At the DFT (r2SCAN) level, the (001) surface of anhydrite (CaSO4) (Cmcm) (14.0 Å film) shows an ionisation energy of 7.5 eV.
At the revPBE+D3(BJ) level, a sheet of Ge4H (with F for the outermost H) shows a CBM depth below vacuum of 7.1 eV.
According to DFT (PBE), trigonal Cd6Te5Se (10-10) (P31m, trigonal) (slab thickness = 6.9 Å) has a CBM depth below vacuum of 3.9 eV.
At the MS2 level, the point defect V_{Al} (q = 0) (site 1 of 2) in rhombohedral ScAl2InO6 (R3, rhombohedral) (40-atom cell, chemical potentials of the pure elements) (remark: doubtful: it includes the strain energy of another functional's geometry) shows a defect formation energy of 12.2 eV.